Computed values

compound & symmetry & case & functional & remark & result \\
\hline
a shorted capacitor of wurtzite GaN (0001) between B-ended ZrB2(0001) electrodes & - & 8 cation planes thick, AlB2-type ZrB2 strained to fit the film, abrupt single-domain model & LDA on r2SCAN+rVV10 geometries & not checked against measurements; sensitive to the k-mesh; a band edge is near the Fermi level in r2SCAN+rVV10, so carriers may spill into the film & out-of-plane electric field in the film (negative if it opposes the polarization) 6.7 MV/cm \\
3C-SiC (F-43m) with P on 3.7% of the C sites (1.8×10²¹ cm⁻³) & - & periodic array of neutral dopants, at the undoped r2SCAN lattice, no spin-orbit coupling & LAK on r2SCAN geometries & not checked against measurements & dopant scattering potential for electrons (rms matrix element times cell volume, between states 0.96 Å⁻¹ apart and 0.89 eV from the band edge) 52 eV Å³ \\
CO$_{2}$* → CO* + O* on Rh(211) with 15.0 × 10¹⁴ O atoms/cm² present beforehand & - & slab cell with a surface area of 1.07 nm² & r2SCAN+rVV10//rev-vdW-DF2 & the same calculation in rev-vdW-DF2 missed its lab check on clean surfaces' barriers; the barrier may be too high, as the path starts above the reactants' lowest state; the layer rearranges into a higher form than its reference, and a lower one may exist; the search may have missed a lower arrangement of the layer; the slab's lower magnetic state isn't used & energy of the transition state relative to the gas-phase reactant 2.02 eV \\
amorphous Ga-Zn-O with Ga:Zn = 1:1 & - & interstitial H (charge 0; as H on metal; nearest metals Zn at 1.7 Å, Zn at 2.0 Å, Ga at 3.0 Å, Ga at 3.1 Å and Ga at 3.1 Å) & r²SCAN & not checked against measurements; a learned potential made the glass; this form is never the stable one in HSE06 & standard deviation of the whole ESR pattern from In, Ga and H hyperfine splittings 13.9 mT; standard deviation of the whole ESR pattern from In, Ga and H hyperfine splittings (without the nucleus that adds most) 1.4 mT; participation ratio of the spin (as a share of a cell of about 160 atoms) 0.049 \\
gaseous AuCl(CNMe) & - & name: chloro(methyl isocyanide)gold & ωB97M-V//ωB97X-D3(BJ) & - & change in the cation's energy on relaxing from the neutral's geometry -0.04 eV \\
Si(001) with an overlayer of SiO$_{2}$ (model 4) & - & O atom (bonded to 2 Si at 1.60 Å with an angle of 148°; 3.4 Å from the defect's centre; 6.6 Å into the amorphous SiO2 from the interface) at a Si dangling bond (backed by three O) (charge 0; spin moment 1 μB; 3.3 Å into the amorphous SiO2 from the interface) in a stack & PBEsol ΔSCF on HSE06 geometries & atoms' shifts narrowly missed their lab check; one small model of the interface; the mean of any spin-split line & core-level O 1s binding-energy shift (relative to the same atom without the defect) 0.00 eV \\
SO$_{2}$ adsorbed on silanol-terminated α-cristobalite SiO$_{2}$(101), 4.9 single (non-geminal) silanols per nm² & - & molecular adsorbate, areal density 0.61 nm⁻² & ωB97M-V//r2SCAN+rVV10 & the same calculation in r2SCAN+rVV10 missed its lab check & adsorption energy (negative if bound) -0.51 eV \\
bare, unpassivated amorphous InGaZnO$_{4}$ & - & surface O atom (bonded to 2 Ga, and to Al of the adsorbate; 0.4 Å below the adsorbate-free surface's top heavy atom) beside intact adsorbed AlMe2Cl, coverage 0.86 × 10¹⁴ cm⁻² & r2SCAN on r2SCAN+rVV10 geometries & one small patch, and a learned potential made the glass; at best metastable, as a reacted form is lower & Bader charge of O (ground state) -1.39 e; Bader charge of O (with the core hole, counting its charge) -0.84 e \\
zinc-blende Ge$_{0.5}$Si$_{0.5}$ & F$\bar{4}$3m & substitutional Al on the Si site (Al$_{\mathrm{Si}}$) & HSE06 & - & distance from the Al atom to its nearest neighbour, Ge (charge 0) 2.42 Å; displacement of the Al atom from the lattice site (charge 0) 0.01 Å \\
amorphous Si3N4 with 4.3 NH2 and 4.3 NH per nm² & - & reaction [C5HF6O2]* + HfCp(NMe2)3 → NMe2* + [C5HF6O2]Hf(C5H5)(NMe2)2 (HfCp(NMe2)3 = (cyclopentadienyl)tris(dimethylamido)hafnium) at a full inhibitor layer of hexafluoroacetylacetone (enol) (bound by Hhfac + NH2* → C5HO2F6* + NH3; 1.7 per nm²), 1.16 nm² cell & HSE06-D3(BJ)//r2SCAN+rVV10 & not checked against measurements; its edge-sharing tetrahedra may be unusually reactive; one patch of a glass that a learned potential made; the slab has a lower form & reaction energy (from the separated reactants to the adsorbed products) -0.73 eV; reaction energy (from the separated reactants to the separated products) -0.71 eV \\
GaSb & - & H interstitial defect (H$_{\mathrm{i}}$) & DD-RSH-CAM & an unsure finite-size correction; spin-orbit coupling matters here, and is left out; this method missed its lab check & transition level above valence band (+1/-1) 0.38 eV; transition level below conduction band (+1/-1) 0.63 eV \\
amorphous In-Zn-O with In:Zn = 1:1 & - & Zn atom (bonded to 3 O and 1 H; to 4 O without the defect; 1.89 Å from the defect) at an O vacancy holding one H (charge +1; as H on metal; the missing O was bonded to 2 In and 1 Zn; nearest metals Zn at 1.9 Å, In at 1.9 Å, In at 2.1 Å, Zn at 3.4 Å and Zn at 3.5 Å) & LAK on r2SCAN geometries & such values missed their lab check; a learned potential made the glass & quadrupole coupling C_Q of ⁶⁷Zn 35.7 MHz \\